Formula & Space group & Functional & Result \\
\hline
NbTiCrO₆ & P4₂nm & r2SCAN+U & band gap pressure coefficient -9.6 meV/GPa; computed dE_g/d ln V 2.16 eV; computed direct band gap deformation potential ∂E_g,dir/∂ln V 1.99 eV; slope of ln(magnetic moment) vs. ln(volume) 0.23; modulus of hydrostatic compression 226 GPa \\
TiMnS₃ & R3̄ & DFT (r2SCAN) & Mn 3d PDOS per atom integrated over occupied states 5.3; occupied Mn 3d band centre relative to the VBM -2.94 eV; Ti 3d PDOS per atom integrated over occupied states 2.6; occupied Ti 3d band centre relative to the VBM -3.05 eV; S 3p PDOS per atom integrated over occupied states 4.8; occupied S 3p band centre relative to the VBM -3.10 eV \\